Computed values

Task: estimate the PET-OMat-S (machine-learned potential) result for Al$_{4}$Ga$_{2}$As$_{3}$Sb$_{3}$ (space group Pm, monoclinic).
Answer: Hill shear modulus 31.97 GPa, polycrystalline Young's modulus (Hill) 80.04 GPa, polycrystalline Poisson's ratio ν (Hill average) 0.252, estimated Vickers hardness (empirical correlation) 4.827 GPa, speed of sound (longitudinal, polycrystalline) 4.723 km/s and polycrystalline shear wave velocity 2.720 km/s

Q: What does PW91 give for F on the O site (site 2 of 2) in hollandite Ir$_{4}$KO$_{8}$ (space group I4/m, tetragonal) (6.25% F-doped)?
A: The DOS near E$_{F}$ (about ±0.4 eV) is 0.474 states/eV per atom.

Q: What does SevenNet-0 (machine-learned potential) give for the neutral F interstitial in ordered Ge$_{0.25}$Si$_{0.75}$ (space group R3m, rhombohedral) (Ge-rich limit, 28-atom supercell)?
A: The formation energy E$_{f}$ is -1.88 eV.

Task: estimate the DFT (r2SCAN) result for a (11-20) film of NiCoGeSi$_{3}$ (~8 Å thick, outermost Co replaced by Pd).
Answer: theoretical energy gap 0.00 eV

Q: What does GW (G0W0@PBE) give for cubic double perovskite WZnSr$_{2}$O$_{6}$?
A: The theoretical energy gap is 4.46 eV.

Task: estimate the DFT (PBEsol) result for ordered Ge$_{0.375}$Sn$_{0.375}$Si$_{0.25}$ (space group Cm, monoclinic).
Answer: mass per unit volume 4.994 g/cm³, mean nearest-neighbor separation 2.523 Å, cell length a 13.91 Å, cell length b 4.196 Å, c-axis length 7.289 Å and β (conventional cell) 99.98 degrees

Q: What does MACE-MPA-0 (machine-learned potential) give for Ni substituting for Co in Heusler FeCo2Ge (space group Fm-3m) (1 in 16)?
A: The substitution energy is 0.17 eV.

Task: estimate the DFT (r2SCAN) result for MgCdZnO3 (space group Cm) (remark: doubtful).
Answer: hole conductivity effective mass (directional harmonic mean) 0.774 m_0

Q: What does PET-MAD-S 1.6 (machine-learned potential) give for SnGeSi10 (space group Cm)?
A: The K$_{0}$ is 81 GPa.

Q: What does HSE06@PBE give for ordered Mg$_{0.5}$Zn$_{0.5}$Te (space group Cm, monoclinic)?
A: The theoretical energy gap is 2.17 eV.

Task: estimate the PET-MAD-S 1.6 (machine-learned potential) result for a neutral N vacancy (next to 4 Mo and 2 W) in ordered W$_{0.5}$Mo$_{0.5}$N (space group Cmce, orthorhombic) (32-atom host supercell, chemical potentials taken from the elemental phases).
Answer: formation energy E$_{f}$ 2.04 eV

Task: estimate the DFT (PBEsol) result for P substituting for Se in Mn2SSe (space group C2/m) (under +3.6% of biaxial strain in the (11-20) plane ({110} on the underlying cubic axes), 1 in 9) (remark: not the ground state).
Answer: cell length a 6.426 Å, cell length b 3.483 Å, c-axis length 6.445 Å, average of the 6 shortest interatomic distances from the doping site 2.464 Å and relative variation of the volume per atom -0.848 %

Q: What does DFT (PBE) give for the (001) surface of Ca2Sn (space group Pnma) (19.2 Å film)?
A: The mean nearest-neighbor separation is 3.224 Å, the film thickness t from the outermost nuclear positions is 18.26 Å and the min. internuclear distance is 3.104 Å.

Q: What does r²SCAN+D3(BJ) give for a neutral Al-on-Ga antisite (site 2 of 2) in AlGaInN$_{3}$ (space group P3m1, trigonal) (36-atom supercell)?
A: The theoretical widest gap in the density of states around E$_{F}$ is 0.911 eV and the theoretical HOMO-LUMO energy gap ΔE$_{HL}$ is 0.911 eV.

Task: estimate the PBE+D4 result for the (11-20) surface plane of Mg$_{3}$STe$_{2}$ (space group P3m1, trigonal) (4.4 Å thick layer).
Answer: ionization potential (IP) 5.92 eV

Task: estimate the DFT (PBE) result for ordered Mo$_{0.5}$W$_{0.5}$Si$_{2}$ (space group Cmmm, orthorhombic).
Answer: K$_{0}$ 212 GPa

As measured, undoped GaN (wurtzite, P63mc) has a band gap of 3.39 eV (298 K).
Task: estimate the DFT (r2SCAN) result for a neutral Ga vacancy in wurtzite GaN (space group P6$_{3}$mc, hexagonal) (36-atom supercell).
Answer: theoretical widest gap in the density of states around E$_{F}$ 1.365 eV and theoretical HOMO-LUMO energy gap ΔE$_{HL}$ 0.265 eV

Q: What does DFT (r2SCAN) give for a sheet of Ge$_{3}$H (H → Br in the outermost H layer)?
A: The electron affinity is 5.05 eV.

Q: What does DFT (PBEsol) give for the (10-10) surface plane of ordered Sc$_{0.5}$In$_{0.5}$N (space group R-3m, rhombohedral) (3.7 Å thick layer)?
A: The electron affinity is 4.01 eV.

Q: What does DFT (PBE) give for P substituting for S (next to 1 Mo and 2 Ta) in a sheet of TaMoS4 (4.17% P)?
A: The DOS near E$_{F}$ (about ±0.4 eV) is 0.466 states/eV per atom.

Task: estimate the DFT (PBE) result for the (11-20) surface plane of ordered Ta$_{0.5}$Nb$_{0.5}$N (space group P-6m2, hexagonal) (6.0 Å thick layer).
Answer: DOS near E$_{F}$ (about ±0.2 eV) 0.584 states/eV per atom

Task: estimate the DFT (PBEsol) result for the (100) surface plane of Cu$_{5}$Pt (space group C2/m, monoclinic) (5.2 Å thick layer).
Answer: work function φ 4.64 eV

Task: estimate the vdW-DF-cx result for the (11-20) surface plane of rhombohedral NbLiO$_{3}$ (space group R3c, rhombohedral) (10.3 Å thick layer) (remark: doubtful: it includes the strain energy of another functional's geometry).
Answer: E$_{surf}$ 1.35 J m⁻²

Q: What does PBE+D3(BJ) give for a sheet of SnCuO$_{2}$ (space group P4mm, tetragonal) (1-layer slab) (remark: doubtful)?
A: The work function φ is 5.06 eV.

Task: estimate the MACE-MPA-0 (machine-learned potential) result for the (111) surface of Li2O (space group Fm-3m) (7.9 Å film).
Answer: E$_{surf}$ 0.44 J m⁻²

Task: estimate the PET-OMAD-S (machine-learned potential) result for Ga$_{2}$AlIn$_{3}$P$_{3}$As$_{3}$ (space group Cm, monoclinic).
Answer: enthalpy of formation -0.25 eV atom⁻¹

Task: estimate the DFT (LDA) result for a neutral Cu-on-Sb antisite in famatinite-type Cu$_{3}$SbSe$_{4}$ (32-atom host supercell, chemical potentials taken from the elemental phases) (remark: doubtful: it includes the strain energy of another functional's geometry).
Answer: formation energy E$_{f}$ 0.62 eV

Task: estimate the WC result for the (010) surface plane of SnGeSTe (space group Cm, monoclinic) (4.2 Å thick layer).
Answer: ionization potential (IP) 4.83 eV

Q: What does PET-OMat-S (machine-learned potential) give for the (110) surface of rock-salt CrN (space group Fm-3m) (8.6 Å film) (remark: not the ground state)?
A: The E$_{surf}$ is 1.53 J m⁻².

Task: estimate the DFT (LDA) result for PdTeSe (space group P3m1).
Answer: cell length a 3.879 Å and c-axis length 4.830 Å

Q: What does DFT (LDA) give for a neutral Y self-interstitial in YB$_{6}$ (space group Pm-3m, cubic) (28-atom supercell)?
A: The DOS near E$_{F}$ (about ±0.4 eV) is 0.166 states/eV per atom.

Q: What does DFT (LDA) give for B substituting for Si (site 2 of 6) in SiGe (space group Cm) (1 in 18)?
A: The substitution energy is 0.65 eV.